Sr₃Cu₂RhO₉ (space group No. 164) | r2SCAN meta-GGA | maximum sphere-projected spin moment: 1.25 μB
CuRuO4 (space group Pnc2) | r2SCAN+U | maximum sphere-projected spin moment: 0.84 μB | mean spin-splitting energy over the uppermost 1 eV of the occupied bands: 0.092 eV | average spin splitting in the lowest 1 eV of unoccupied states: 0.060 eV | maximum current spin polarization: 48 % | E(best non-AM order) − E(best AM order): 13 meV per magnetic atom
Ti₂CrIr₂CuAl₂ (space group No. 115) | r2SCAN meta-GGA | maximum sphere-projected spin moment: 2.55 μB
TlMnAs3S6 (space group P31c) | r2SCAN meta-GGA | maximum sphere-projected spin moment: 4.34 μB | E(best non-AM order) − E(best AM order): -0.2 meV per magnetic atom
TiMnSi₂ (space group No. 71) | r2SCAN meta-GGA | maximum sphere-projected spin moment: 1.95 μB | E(best non-AM order) − E(best AM order): -16 meV per magnetic atom
ZrFe₂Al₅ (space group No. 67) | r2SCAN meta-GGA | maximum sphere-projected spin moment: 2.32 μB
CaY₄ (space group No. 87) | r2SCAN meta-GGA | maximum sphere-projected spin moment: 0.35 μB
Ba₄Cu₃TiO₉ (space group No. 223) | r2SCAN+U | maximum sphere-projected spin moment: 0.57 μB | mean spin-splitting energy over the uppermost 1 eV of the occupied bands: 0.016 eV | average spin splitting in the lowest 1 eV of unoccupied states: 0.023 eV | E(best non-AM order) − E(best AM order): 19 meV per magnetic atom
MgCoGa (space group No. 107) | r2SCAN meta-GGA | maximum sphere-projected spin moment: 1.23 μB
VPd₉Al₂ (space group No. 123) | r2SCAN meta-GGA | maximum sphere-projected spin moment: 1.33 μB
Ca₂ZrMoO₆ (space group No. 14) | r2SCAN+U | maximum sphere-projected spin moment: 1.10 μB | E(best non-AM order) − E(best AM order): -9.6 meV per magnetic atom
Cr2RuRh9 (space group P4/mmm) | r2SCAN meta-GGA | maximum sphere-projected spin moment: 2.74 μB